formula	space group	case	theory	remark	result
Rh3NiZn4	P4/mmm	-	HSE	-	density of states within about 0.4 eV of the Fermi level 0.324 states/eV per atom
FeCo7Ni4	Cm	point defect Mn_{Ni} (next to 3 Co, 2 Fe and 7 Ni), site fraction 1/12	r²SCAN	-	density of states within about 0.4 eV of the Fermi level 0.892 states/eV per atom; spin polarisation near the Fermi level -66.78 %; net spin moment of the cell 57.63 μB; largest spin moment on one atom 3.435 μB
Sr5Ag3	Fmmm	-	mBEEF	-	density of states within about 0.4 eV of the Fermi level 0.684 states/eV per atom
SrLa2	P-3m1	(10-11) slab, 18.6-Å-thick slab	r²SCAN	-	surface energy 0.60 J/m2
CdAs2	Pna21	(100) surface, 10.3 Å film	PBEsol+D3(BJ)	-	calculated smallest direct gap 1.147 eV
CdZn4S2Se3	Imm2	(100) slab, 5.9-Å-thick slab	r²SCAN	-	surface energy 0.47 J/m2
V5Rh4Pd	P4/mmm	-	HSE	-	shear modulus (Hill average) 95.68 GPa; Young's modulus (Hill average) 255.2 GPa; elastic constant C11 446.2 GPa; elastic constant C12 146.0 GPa; elastic constant C13 175.5 GPa; elastic constant C33 410.2 GPa
CsMnTe2	P-1	-	PBEsol+DMFT	-	largest lasting moment of a d shell in the paramagnet 4.326 μB; largest instantaneous moment of a d shell 4.407 μB
Zn2SnAs3	Cc	-	SOGGA11	-	density of states within about 0.4 eV of the Fermi level 0.382 states/eV per atom
MnFeCo4Pd2Ni8	Fmmm	-	MACE-MPA-0 (machine-learned potential)	-	shear modulus (Hill average) 94.60 GPa; Young's modulus (Hill average) 242.8 GPa; highest zone-centre vibration of the computed cell 259.2 cm⁻¹; energy of mixing from FeCo2PdNi4 and MnCo2PdNi4 in the Pmmm structure -0.297 meV/atom; Poisson's ratio (Hill average) 0.283; longitudinal speed of sound in a polycrystal 5.866 km/s
Ta5Fe	P4/mmm	-	HSE	-	magnetic moment 0.10 μB/atom
AmOCl	P4/nmm	(100) surface, 7.9 Å film	HSE	doubtful	electron affinity 3.05 eV
alpha-cristobalite GeO2	P41212	point defect Pt_{Ge}, site fraction 1/8	N12	-	net spin moment of the cell 2 μB; largest spin moment on one atom 0.843 μB
YAg2Al	Fm-3m	(110) slab, 7.1-Å-thick slab	HISS	doubtful: it includes the strain energy of another functional's geometry	surface energy 1.15 J/m2
FeCo10Ni	Pmm2	-	GGA-PBEsol	-	magnetic moment 1.56 μB/atom
Nb5Sn	Cmmm	(100) slab, 4.6-Å-thick slab	r²SCAN	-	surface energy 1.98 J/m2